Formula  Space group  Case  Functional  Remark  Result
cubic Au  Fm-3m, cubic  Cr on a lattice site  RPBE on r2SCAN geometries  not checked against measurements  solution energy (against bulk Cr) -0.01 eV
trigonal C1 Ta2  P-3m1, trigonal  vanadium-for-Ta substitution  optB86b-vdW on r2SCAN geometries  not checked against measurements  solution energy (against bulk V and bulk Ta) 0.50 eV
tetragonal Mo1 Si2  I4/mmm, tetragonal  Ga-for-Si substitution  PBEsol on r2SCAN geometries  not checked against measurements; may not be converged with the cell's size  solution energy (against bulk Ga and bulk Si) 0.61 eV
hexagonal B2 Ti1  P6/mmm, hexagonal  interstitial In atom  r²SCAN  not checked against measurements; may not be converged with the cell's size; it pushes an atom of B off its site  solution energy (against bulk In) 13.73 eV
hexagonal Al1 C1 V2  P6<sub>3</sub>/mmc, hexagonal  Os-for-Al substitution  optB86b-vdW on r2SCAN geometries  not checked against measurements  solution energy (against bulk Os and bulk Al) 0.79 eV
hexagonal N1 V1  P-6m2, hexagonal  interstitial Os atom  optB86b-vdW on r2SCAN geometries  not checked against measurements; it pushes an atom of V off its site  solution energy (against bulk Os) 12.81 eV
cubic Hf1 N1  Fm-3m, cubic  Pd-for-Hf substitution, chemical potentials bounded by the elemental phases or spontaneous vacancy formation, competing compounds not considered  r²SCAN  not checked against measurements  solution energy (Hf-rich, Pd from bulk Pd) 3.12 eV; solution energy (N-rich, Pd from bulk Pd) 2.23 eV
hexagonal Nb1 Si2  P6<sub>2</sub>22, hexagonal  Ir-for-Nb substitution  RPBE on r2SCAN geometries  not checked against measurements  solution energy (against bulk Ir and bulk Nb) 1.18 eV